Calculated properties

At the r²SCAN ΔSCF level, reduced-density amorphous InGaZnO4 (ρ = 4.75 g cm⁻³) (pristine structure from quench run 8) (remark: such values missed their lab check; a learned potential made the glass) shows an offset of the average oxygen 1s minus indium 3d binding-energy difference from the crystalline In2O3 value of 0.04 eV, a shift in the mean binding-energy separation (O 1s minus Ga 2p) with respect to crystalline β-Ga2O3 of -0.34 eV and an offset of the average oxygen 1s minus zinc 2p binding-energy difference from the crystalline ZnO value of -0.46 eV.